Relaxed structures from a DFT study of these cases:
- solid Hf(C5H9N2)4 (C5H9N2 has SMILES CC(=N)C=C(C)[NH-]); molecular crystal, hypothetical packing copied from the Zr analogue
- gaseous Hf(C5H9N2)4 (C5H9N2 has SMILES CC(=N)C=C(C)[NH-]); hypothetical packing copied from the Zr analogue

They can include metastable forms, forms that only their symmetry keeps from distorting, and reference structures, such as a clean host or a free molecule. Many lattices were held, and may come from another functional.

The crystal (Hf(C5H9N2)4), relaxed in rev-vdW-DF2 with the lattice free:
{"group": "P2_1/c", "cell": {"a": 20.699, "b": 8.209, "c": 29.228, "beta": 113.78}, "sites": [["C", "4e", 0.0513, 0.6217, 0.0678], ["C", "4e", 0.0569, 0.0576, 0.5579], ["C", "4e", 0.0638, 0.155, 0.3067], ["C", "4e", 0.0701, 0.5181, 0.7913], ["C", "4e", 0.0872, 0.5976, 0.5568], ["C", "4e", 0.0957, 0.7317, 0.0576], ["C", "4e", 0.0994, 0.0566, 0.8057], ["C", "4e", 0.1059, 0.2242, 0.7982], ["C", "4e", 0.1287, 0.0088, 0.0363], ["C", "4e", 0.132, 0.6795, 0.4287], ["C", "4e", 0.1337, 0.1497, 0.1798], ["C", "4e", 0.1432, 0.5638, 0.2912], ["C", "4e", 0.1505, 0.6432, 0.9418], ["C", "4e", 0.1604, 0.1775, 0.6922], ["C", "4e", 0.1697, 0.6387, 0.6838], ["C", "4e", 0.1798, 0.0995, 0.9326], ["C", "4e", 0.1842, 0.0291, 0.185], ["C", "4e", 0.1872, 0.5713, 0.4344], ["C", "4e", 0.2312, 0.7445, 0.1989], ["C", "4e", 0.2458, 0.2012, 0.9474], ["C", "4e", 0.2602, 0.5403, 0.8221], ["C", "4e", 0.2623, 0.0586, 0.5765], ["C", "4e", 0.3121, 0.723, 0.0837], ["C", "4e", 0.3155, 0.2352, 0.3404], ["C", "4e", 0.3251, 0.555, 0.0917], ["C", "4e", 0.3253, 0.0656, 0.3388], ["C", "4e", 0.3396, 0.0177, 0.0997], ["C", "4e", 0.3509, 0.5221, 0.3653], ["C", "4e", 0.3595, 0.235, 0.7112], ["C", "4e", 0.3641, 0.6574, 0.6047], ["C", "4e", 0.3676, 0.6745, 0.9588], ["C", "4e", 0.3707, 0.1539, 0.8626], ["C", "4e", 0.396, 0.5251, 0.7368], ["C", "4e", 0.4028, 0.1412, 0.2497], ["C", "4e", 0.4072, 0.093, 0.5004], ["C", "4e", 0.4086, 0.5777, 0.0054], ["C", "4e", 0.4259, 0.6782, 0.2483], ["C", "4e", 0.4372, 0.6494, 0.7681], ["C", "4e", 0.4492, 0.198, 0.5382], ["C", "4e", 0.4508, 0.1247, 0.0249], ["H", "4e", 0.0051, 0.1072, 0.5327], ["H", "4e", 0.0078, 0.5836, 0.1706], ["H", "4e", 0.0197, 0.5842, 0.7806], ["H", "4e", 0.0267, 0.0716, 0.4131], ["H", "4e", 0.0339, 0.7276, 0.4154], ["H", "4e", 0.0388, 0.2208, 0.1687], ["H", "4e", 0.0398, 0.0964, 0.065], ["H", "4e", 0.0564, 0.6272, 0.3242], ["H", "4e", 0.0747, 0.1272, 0.5932], ["H", "4e", 0.0856, 0.5238, 0.7595], ["H", "4e", 0.0926, 0.0764, 0.0033], ["H", "4e", 0.0941, 0.0814, 0.5404], ["H", "4e", 0.1062, 0.6792, 0.1741], ["H", "4e", 0.1093, 0.642, 0.26], ["H", "4e", 0.1105, 0.5835, 0.8231], ["H", "4e", 0.1198, 0.0973, 0.6953], ["H", "4e", 0.1214, 0.5948, 0.9632], ["H", "4e", 0.1248, 0.2027, 0.4235], ["H", "4e", 0.1345, 0.6826, 0.0449], ["H", "4e", 0.1353, 0.5698, 0.9072], ["H", "4e", 0.1419, 0.2378, 0.2814], ["H", "4e", 0.1597, 0.0982, 0.0651], ["H", "4e", 0.1649, 0.5611, 0.5248], ["H", "4e", 0.1716, 0.6445, 0.3233], ["H", "4e", 0.1754, 0.1284, 0.6626], ["H", "4e", 0.1823, 0.5034, 0.2805], ["H", "4e", 0.2073, 0.6259, 0.964], ["H", "4e", 0.2079, 0.1724, 0.7275], ["H", "4e", 0.2157, 0.006, 0.5463], ["H", "4e", 0.2206, 0.6337, 0.2159], ["H", "4e", 0.2235, 0.5088, 0.7837], ["H", "4e", 0.2317, 0.5212, 0.8465], ["H", "4e", 0.2392, 0.0664, 0.1974], ["H", "4e", 0.2401, 0.7075, 0.1655], ["H", "4e", 0.2404, 0.6211, 0.4471], ["H", "4e", 0.2435, 0.1904, 0.4689], ["H", "4e", 0.2481, 0.0815, 0.6085], ["H", "4e", 0.2522, 0.2443, 0.9136], ["H", "4e", 0.2574, 0.7365, 0.5649], ["H", "4e", 0.2615, 0.2199, 0.8283], ["H", "4e", 0.2735, 0.6704, 0.8229], ["H", "4e", 0.2741, 0.1768, 0.5637], ["H", "4e", 0.2801, 0.6986, 0.7253], ["H", "4e", 0.2917, 0.0308, 0.1071], ["H", "4e", 0.2935, 0.1317, 0.97], ["H", "4e", 0.3001, 0.534, 0.3688], ["H", "4e", 0.3132, 0.628, 0.9401], ["H", "4e", 0.3218, 0.2072, 0.177], ["H", "4e", 0.3261, 0.0611, 0.0611], ["H", "4e", 0.3296, 0.1587, 0.7269], ["H", "4e", 0.3459, 0.586, 0.3307], ["H", "4e", 0.3591, 0.5594, 0.6994], ["H", "4e", 0.3652, 0.6955, 0.4673], ["H", "4e", 0.3779, 0.1435, 0.4632], ["H", "4e", 0.3811, 0.0975, 0.1255], ["H", "4e", 0.3839, 0.626, 0.8494], ["H", "4e", 0.3863, 0.6183, 0.2591], ["H", "4e", 0.3877, 0.1299, 0.6173], ["H", "4e", 0.3917, 0.5855, 0.397], ["H", "4e", 0.3926, 0.6604, 0.9322], ["H", "4e", 0.3941, 0.153, 0.7012], ["H", "4e", 0.4065, 0.6736, 0.2073], ["H", "4e", 0.4196, 0.1028, 0.9848], ["H", "4e", 0.4299, 0.0471, 0.0467], ["H", "4e", 0.4414, 0.7226, 0.5427], ["H", "4e", 0.4454, 0.1797, 0.795], ["H", "4e", 0.4604, 0.5879, 0.6448], ["H", "4e", 0.4698, 0.0968, 0.8983], ["H", "4e", 0.4751, 0.6065, 0.2641], ["H", "4e", 0.4825, 0.7473, 0.8943], ["H", "4e", 0.4897, 0.2284, 0.67], ["H", "4e", 0.4945, 0.586, 0.4664], ["Hf", "4e", 0.005, 0.0986, 0.8736], ["Hf", "4e", 0.4997, 0.585, 0.1292], ["N", "4e", 0.0041, 0.6681, 0.0855], ["N", "4e", 0.0202, 0.1863, 0.3289], ["N", "4e", 0.0423, 0.5261, 0.5723], ["N", "4e", 0.0551, 0.5023, 0.324], ["N", "4e", 0.0649, 0.6336, 0.4129], ["N", "4e", 0.0652, 0.1189, 0.1654], ["N", "4e", 0.105, 0.6966, 0.6708], ["N", "4e", 0.118, 0.1738, 0.9192], ["N", "4e", 0.3882, 0.5018, 0.8524], ["N", "4e", 0.3895, 0.006, 0.614], ["N", "4e", 0.4327, 0.6905, 0.6279], ["N", "4e", 0.4388, 0.194, 0.8805], ["N", "4e", 0.4457, 0.6538, 0.0476], ["N", "4e", 0.4467, 0.1955, 0.2939], ["N", "4e", 0.4834, 0.623, 0.8149], ["N", "4e", 0.4886, 0.1512, 0.585]]}

A free molecule (20 C, 36 H, 1 Hf and 8 N atoms), relaxed in rev-vdW-DF2:
65
pbc="F F F"
H 4.443 -1.395 -1.232
H -4.073 -2.206 -1.324
H 2.678 3.831 -1.166
H -3.049 -0.23 3.723
H 1.021 0.346 -2.619
H 1.318 -2.202 1.275
H -0.801 -2.484 1.101
H -1.123 0.311 -2.618
H -1.098 2.277 -1.349
H 2.265 0.778 1.513
H 0.903 -0.386 2.692
H -2.485 1.36 0.006
H 2.798 -0.317 -4.102
H 4.382 -0.37 -3.283
H 3.395 1.118 -3.235
H 3.587 -2.663 1.944
H 4.696 -2.816 0.553
H 3.249 -3.846 0.661
H -3.187 -3.136 1.802
H -2.32 -4.328 0.805
H -3.954 -3.792 0.328
H -3.362 0.482 -3.492
H -4.301 -1.022 -3.278
H -2.745 -1.054 -4.14
H 1.069 4.788 -2.495
H -0.468 4.797 -1.598
H -0.302 3.786 -3.051
H 3.82 2.58 1.874
H 4.333 3.351 0.348
H 4.516 1.588 0.571
H 0.077 -1.606 4.599
H -1.464 -0.95 5.219
H -0.037 0.103 5.077
H -4.298 2.064 1.424
H -4.761 0.811 2.607
H -4.724 0.43 0.862
C 3.4 -1.177 -1.006
C -3.095 -1.783 -1.095
C 2.022 3.032 -0.82
C -2.327 -0.072 2.922
C 2.66 -0.441 -1.951
C 2.822 -1.808 0.105
C -2.375 -2.332 -0.018
C -2.547 -0.864 -2.002
C 0.702 3.013 -1.292
C 2.487 2.201 0.217
C -0.977 -0.342 3.189
C -2.772 0.571 1.751
N 1.38 -0.144 -1.794
N 1.575 -1.578 0.504
N -1.168 -1.916 0.332
N -1.388 -0.247 -1.799
N -0.168 2.059 -0.978
N 1.766 1.22 0.735
N -0.02 -0.234 2.274
N -1.978 0.839 0.728
C 3.357 0.016 -3.213
C 3.642 -2.834 0.857
C -3.002 -3.463 0.766
C -3.288 -0.599 -3.295
C 0.233 4.159 -2.162
C 3.867 2.455 0.78
C -0.586 -0.726 4.599
C -4.222 0.992 1.667
Hf 0 0 0

A free molecule (20 C, 36 H, 1 Hf and 8 N atoms), relaxed in rev-vdW-DF2:
65
pbc="F F F"
H 3.043 -2.483 2.791
H 1.237 3.681 -2.852
H -2.013 -0.836 4.297
H -2.267 -0.362 -4.236
H 1.093 1.079 2.38
H 1.757 -2 -1.059
H 1.43 -0.374 -2.416
H 0.491 2.629 1.027
H -1.726 1.9 1.273
H -0.616 -2.615 0.898
H -0.523 -2.529 -1.241
H -1.907 1.909 -0.862
H 1.395 -0.178 4.615
H 2.792 0.762 4.041
H 3.001 -0.95 4.497
H 4.018 -3.097 -0.31
H 2.569 -4.127 -0.301
H 3.591 -4.005 1.159
H 0.977 0.842 -4.649
H 2.674 0.767 -4.119
H 1.952 2.336 -4.568
H 0.062 4.863 0.263
H 0.96 5.278 -1.224
H 1.835 4.734 0.226
H -3.614 1.795 3.09
H -2.099 2.613 3.534
H -2.758 1.319 4.575
H -1.834 -3.851 2.553
H -1.741 -3.111 4.175
H -0.246 -3.523 3.287
H -1.793 -2.593 -4.51
H -2.239 -3.432 -3.006
H -0.532 -3.349 -3.497
H -3.633 2.321 -2.475
H -3.212 1.725 -4.104
H -2.126 2.859 -3.253
C 2.448 -1.866 2.118
C 1.068 2.849 -2.168
C -1.664 -0.662 3.279
C -1.852 -0.322 -3.229
C 1.984 -0.627 2.598
C 2.356 -2.257 0.774
C 1.301 1.546 -2.645
C 0.821 3.146 -0.82
C -1.846 0.616 2.73
C -1.239 -1.774 2.529
C -1.331 -1.505 -2.685
C -2.046 0.855 -2.482
N 1.28 0.217 1.86
N 1.617 -1.611 -0.121
N 1.157 0.465 -1.895
N 0.549 2.217 0.09
N -1.414 0.955 1.521
N -0.825 -1.685 1.275
N -0.753 -1.561 -1.49
N -1.613 1.003 -1.24
C 2.321 -0.234 4.019
C 3.176 -3.442 0.313
C 1.755 1.374 -4.077
C 0.92 4.588 -0.371
C -2.617 1.64 3.535
C -1.275 -3.138 3.181
C -1.479 -2.786 -3.476
C -2.802 1.998 -3.123
Hf 0 0 0
